Computed values

formula  symmetry  case  functional  ionization potential (IP) [eV]
(1 0 0)-oriented tetragonal ThCuPO surface  No. 129  3.9 Å film  HSE  4.13
KZnP  P-6m2  (11-20) surface, 6.0 Å film  DFT-LDA  3.84
(0 1 0)-oriented orthorhombic Cs2PbBrI3 surface  No. 71  9.3 Å film  HSE  5.86
(1 0 0)-oriented orthorhombic ordered Zr0.5Ti0.5GeO4 surface  No. 35  9.6 Å film  HISS  9.08